First-principles data

Within RPBE, the (10-14) surface of TiNbC2 (R-3m) (slab: large) is found to have a H adsorption energy (RPBE) of 0.11 eV. Within HSE06, half-Heusler ZrIrAs is found to have a calculated energy gap of 1.07 eV. Pt4Sn4Te3S (R3) was studied in HSE06, where its calculated energy gap equals 0.31 eV. Within r2SCAN, orthorhombic BaAgPO$_4$ (Pnma) is found to have a mean atomic volume of 15.2 A^3/atom. orthorhombic InAlSb$_2$ (Pmc2$_1$) was studied in HSE06, where its calculated energy gap equals 1.16 eV. Within rev-vdW-DF2, PtSe4 (P21/c) is found to have a mean atomic volume of 22.4 A^3/atom. tetragonal W$_2$AlB$_2$ (P4/mbm) was studied in r2SCAN, where its calculated energy gap equals 0.00 eV. tetragonal Ag$_2$BeSiSe$_4$ (I$\bar{4}$) was studied in r2SCAN, where its splitting between the lowest and next conduction bands at the conduction band minimum equals 0.71 eV, its smallest energy separation to the next band among states near the valence band maximum equals 0.24 eV, its effective hole mass m$_h$* along the direction of smallest mass equals 0.96 m0, its hole effective mass in the heaviest direction equals 1.39 m0, its energy separation between the VBM and the opposite-spin valence band edge equals 0.00 eV and its energy separation between the highest and second-highest valence bands at the VBM k-point equals 0.30 eV.